DFT results

I4SSeSr4 (C2/m) / r2SCAN+D3(BJ) / hole mass (harmonic mean over directions): 0.763 m_e / shear modulus (Hill average): 9.95 GPa / Young's modulus (Hill average): 25.26 GPa / energy of mixing from Sr2SI2 and Sr2SeI2 in the P-3m1 structure: 2.064 meV/atom / Poisson's ratio (Hill average): 0.269
GeSi2 (Amm2), neutral Ge vacancy (next to 1 Ge and 3 Si), 36-atom cell / HSE / calculated gap between filled and empty levels: 0.000 eV
ordered Hf0.5Ti1.5Mn(1 0 1) slab (P4/mmm), 8.6 Å film / rMS-RPBEl (remark: doubtful) / density of states within about 0.2 eV of the Fermi level: 0.836 states/eV per atom / spin polarisation near the Fermi level: -16.67 % / largest spin moment on one atom: 3.937 μB
C2InSSc4 (P-6m2) / PET-OMat-S (machine-learned potential) / bulk modulus: 88 GPa
AuBr7Cs2(1 0 0) slab (I4/mmm), 4.0 Å film / GGA-PBEsol / surface energy: 0.11 J/m²
Ge2Lu2Mg (P4/mbm), In incorporated on the Ge sublattice, 1 in 12 / BEEF-vdW / density of states within about 0.4 eV of the Fermi level: 0.339 states/eV per atom
ZnCrAlS4 (Imma), neutral S vacancy (next to 1 Al, 2 Cr and 1 Zn), 28-atom cell / GGA-PBEsol / net spin moment of the cell: 12 μB / largest spin moment on one atom: 2.756 μB
LaCuCdAs2 (P3m1), Zn substituting for Cu, 1 in 6 / r²SCAN / substitution energy: 0.20 eV